Formula & System & Theory & Remark & Arrhenius activation energy of desorption of the gaseous product (250 °C) [eV] & Log10 of the rate constant of desorption of the gaseous product in s⁻¹ (250 °C) \\
\hline
hydroxylated m-HfO2(-111) (2.3 terminal OH/nm², 2.3 bridging OH/nm²) & reaction O-H* + MoCl5 → O-MoCl4* + HCl (with that O pulled off the surface), 1.31 nm² periodic slab, gas held at 10 Pa & transition-state theory on HSE06-D3(BJ)//r²SCAN+rVV10 & not checked against measurements; other bonds change too; with estimated vibrations & 0.38 & 11.5 \\